Computed values

[r2SCAN] AlRh₂Mg₄Si (space group P6̄m2, no. 187): plasma energy ħω_p = 5.30 eV, r.m.s. Fermi speed = 7.38 ×10⁵ m/s, ρ0λ product = 14.4 ×10⁻¹⁶ Ω m², minimum plasma frequency = 1.84 eV, max. plasma freq. = 6.35 eV, figure of merit ρλ along the optimal transport axis = 10.5 ×10⁻¹⁶ Ω m²
[r2SCAN] Hf₂MgSc₃ (space group P4/mmm, no. 123): plasma energy ħω_p = 2.93 eV, r.m.s. Fermi speed = 2.73 ×10⁵ m/s, ρ0λ product = 17.4 ×10⁻¹⁶ Ω m², minimum plasma frequency = 1.72 eV, max. plasma freq. = 3.37 eV, figure of merit ρλ along the optimal transport axis = 13.3 ×10⁻¹⁶ Ω m²
[r2SCAN+rVV10] PtY₄PTe₂ (space group P2/m, no. 10): plasma energy ħω_p = 2.64 eV, r.m.s. Fermi speed = 3.53 ×10⁵ m/s, ρ0λ product = 26.5 ×10⁻¹⁶ Ω m², minimum plasma frequency = 2.22 eV, max. plasma freq. = 2.91 eV, figure of merit ρλ along the optimal transport axis = 22.1 ×10⁻¹⁶ Ω m²
[r2SCAN] Hf2Nb2Rh (space group I4/mmm): plasma energy ħω_p = 4.88 eV, r.m.s. Fermi speed = 4.26 ×10⁵ m/s, ρ0λ product = 9.20 ×10⁻¹⁶ Ω m², minimum plasma frequency = 3.06 eV, max. plasma freq. = 5.57 eV, figure of merit ρλ along the optimal transport axis = 7.09 ×10⁻¹⁶ Ω m²
[r2SCAN] La6Pt2C (space group P21/c): plasma energy ħω_p = 1.74 eV, r.m.s. Fermi speed = 1.86 ×10⁵ m/s, ρ0λ product = 32.9 ×10⁻¹⁶ Ω m², minimum plasma frequency = 1.66 eV, max. plasma freq. = 1.85 eV, figure of merit ρλ along the optimal transport axis = 29.8 ×10⁻¹⁶ Ω m²
[r2SCAN] BaMgZn2Ga2 (space group P-3m1): plasma energy ħω_p = 4.60 eV, r.m.s. Fermi speed = 6.44 ×10⁵ m/s, ρ0λ product = 15.9 ×10⁻¹⁶ Ω m², minimum plasma frequency = 3.84 eV, max. plasma freq. = 4.94 eV, figure of merit ρλ along the optimal transport axis = 14.4 ×10⁻¹⁶ Ω m²
[r2SCAN] W2P3 (space group C2/m): plasma energy ħω_p = 2.89 eV, r.m.s. Fermi speed = 4.03 ×10⁵ m/s, ρ0λ product = 26.2 ×10⁻¹⁶ Ω m², minimum plasma frequency = 2.08 eV, max. plasma freq. = 3.91 eV, figure of merit ρλ along the optimal transport axis = 16.4 ×10⁻¹⁶ Ω m²
[r2SCAN] Al₃PtRh₂Zr₃ (space group P6̄2m, no. 189): plasma energy ħω_p = 3.58 eV, r.m.s. Fermi speed = 4.25 ×10⁵ m/s, ρ0λ product = 18.0 ×10⁻¹⁶ Ω m², minimum plasma frequency = 2.13 eV, max. plasma freq. = 5.41 eV, figure of merit ρλ along the optimal transport axis = 8.46 ×10⁻¹⁶ Ω m²